Calculated properties

When Zn₃PtY (P2₁/m) is calculated with r2SCAN meta-GGA, the atomic volume is 17 Å^3/atom.